Task: estimate the r2SCAN result for LaAl6 (P42/mnm).
Answer: net spin moment 0.0 μB/atom